Simulation summary

At the r²SCAN level, an In atom (bonded to 5 O; 3.17 Å from the defect) at an O vacancy (charge +2; the missing O was bonded to 2 In and 2 Zn; nearest metals Zn at 2.1 Å, In at 2.4 Å, In at 2.5 Å, Zn at 2.5 Å and In at 3.2 Å) in amorphous 3:1:2 indium-gallium-zinc oxide (remark: such values missed their lab check, which had only other elements; a learned potential made the glass) shows a ¹¹⁵In nuclear quadrupole coupling constant (C_Q) of -323 MHz and an asymmetry η_Q of the quadrupole coupling tensor of 0.24.
According to PBEsol (partly with r2SCAN force constants) + T-matrix and Boltzmann transport, a H_P center in c-boron phosphide (neutral charge state, relaxed off-site H configuration) (remark: the same calculation in r2SCAN missed its lab check; from a small supercell, whose images affect the defect strongly) has a critical defect density n_c for a 10% loss of lattice thermal conductivity (LTC) at 300 K of 1.9e+18 cm⁻³ and a critical defect density n_c for a 50% loss of lattice thermal conductivity (LTC) at 300 K of 2.9e+19 cm⁻³.